First-principles data

clean Si(111)-2×2 with adatoms, band of the wag of BH2 bonded to Si (one mode per cell) at the reacting site after the step BH3(g) → BH2* + H* (at an adatom and the nearest rest atom (bare Si and bare Si)), 1.5 nm² cell by r²SCAN+rVV10 (remark: not checked against measurements; the product may have lower forms) -> IIR per cell (E ⊥ surface) 3.0 km/mol
gaseous HfCl3(StBu), name: (tert-butanethiolato)trichlorohafnium by binary-encounter-Bethe (BEB) theory on G0W0 levels//ωB97X-D3(BJ) (remark: not checked against measurements) -> Maxwellian electron-impact ionization rate coefficient at Te = 2 eV 6.3e-16 m³/s, Maxwellian electron-impact ionization rate coefficient at Te = 3 eV 5.7e-15 m³/s, Maxwellian electron-impact ionization rate coefficient at Te = 5 eV 4e-14 m³/s, Maxwellian electron-impact ionization rate coefficient at Te = 10 eV 2.1e-13 m³/s
bare InAs(110), Cl atom (in Cl3Ti; bonded to Ti; one of 3 alike) of the adsorbed product of the step TiCl4 → TiCl3* + Cl*, coverage 0.64 per nm² by PBEsol ΔSCF on r²SCAN+rVV10 geometries (remark: its lab check passed, but had no case like this; the product may have lower forms) -> BE(Cl 2p3/2) relative to E_vac of the surface prior to adsorption (single-line experimental calibration) 204.12 eV
surface reaction CH4(a) → CH3(a) + H(a) on Ir(211) at a pre-existing CH3 coverage of 8.2 nm⁻², in-plane cell area 1.09 nm² by rev-vdW-DF2 (remark: not checked against measurements) -> reaction energy with each species adsorbed separately 0.73 eV
diffusion of subsurface C toward the Al/Rh-terminated RhAl(110) surface, C areal density 1.3 nm⁻², from the energetically preferred site 2.15–4.3 Å below the surface to that in the top 2.15 Å by r²SCAN+rVV10 on rescaled rev-vdW-DF2 geometries (remark: not checked against measurements; not the effective barrier, as the route passes a lower minimum that would trap the atom) -> saddle-point energy relative to the initial site, ZPE not included 0.84 eV
wurtzite gallium(III) nitride (#186), P-on-N substitution paired with the F interstitial (P_N–F_i), overall spin moment 0 μB when the defect charge is +3, 1 μB when it is +2, metastable arrangement when it is +2 by DD-r²SCAN (remark: it has rearranged away from the named sites; one charge is never the lowest (negative U); from an extrapolated curve; such barriers missed their lab check, and real ones can be far lower) -> height of the crossing point above the initial-state minimum in the configuration coordinate diagram, electron capture at q = +3 0.00 eV, nonradiative electron capture barrier in the Marcus approximation, charge state +3 before capture 0.00 eV, Eb (Marcus), hole capture, q = +2 0.50 eV
amorphous In-Ga-Zn oxide (In:Ga:Zn = 2:1:3), 24 In atoms, defect-free, quenched sample 7 by DFT (r2SCAN) (remark: not checked against measurements; a learned potential made the glass) -> mean initial-state 1s binding energy of the 13 In atoms bound to 5 O minus that of all In atoms -0.01 eV, mean initial-state 1s binding energy of the 11 In atoms bound to 6 O minus that of all In atoms 0.01 eV
decomposition of surface-bound CH2C(O)O to surface-bound CHC(O)O and hydrogen adatom on Pt(111) by RPBE//rev-vdW-DF2 (remark: not checked against measurements) -> reaction energy with each species adsorbed separately -0.21 eV
TS of the protolysis Ru(OH)F4(g) + H2O(g) → Ru(OH)2F3(g) + HF(g), quartet pathway by ωB97X-D3(BJ) -> length of the developing hydrogen–fluorine bond 1.06 Å, forming-bond H-F Mayer BO 0.64
rock-salt magnesia, Ga-on-Mg substitution paired with a Na-on-Mg substitution (Ga_Mg–Na_Mg), global-minimum configuration found for each charge state by DD-r²SCAN (remark: not checked against measurements) -> lowest principal value of the force dipole tensor at defect charge q = 0 (positive when it dilates the crystal) 2.5 eV, median of the three elastic dipole tensor eigenvalues for the defect with charge 0 (positive when the crystal tends to expand) 3.7 eV, largest principal value of the elastic dipole tensor in charge state 0 (positive for lattice expansion) 3.9 eV
reaction H2* + Cl* → HCl* + H* on Al-terminated Al3Ti(110) precovered with 11.4 Cl per nm², in-plane cell area 1.4 nm² by harmonic transition-state theory on rev-vdW-DF2 (remark: this method missed its lab check on clean surfaces' barriers; the surface itself rearranges; the layer rearranges into a lower form than its reference; an adsorbed state may be short-lived; the layer has a lower arrangement that the search missed; the barrier may be far too high, as the path may not begin at the reactant's lowest pose; the layer rearranges into a higher form than its reference, and a lower one may exist; may include a further rebuilding of the surface; a lower path, on which other bonds change too, may exist; a lower path may have been missed) -> log10 of the site-normalized backward rate constant in s⁻¹ at unit coverages, 300 °C -8.6
otherwise clean InN(11-20), reaction OH* → O* + H* (decomposition of an adsorbed fragment; the group's H moves to a surface N atom that is three or more bonds from its site, and its O atom bonds to a surface In atom that is two bonds from its site) at two bonded surface atoms (In-OH and N-H), 1.40 nm² cell by transition-state theory on rev-vdW-DF2//r²SCAN+rVV10 (remark: r2SCAN+rVV10 missed its lab check on barriers; the reference surface relaxed to a lower form) -> log₁₀ of the first-order rate constant for barrier crossing at 400 °C, in s⁻¹ 7.8, log₁₀ of the first-order rate constant for barrier crossing at 550 °C, in s⁻¹ 8.6, log₁₀ of the first-order rate constant for barrier crossing at 700 °C, in s⁻¹ 9.1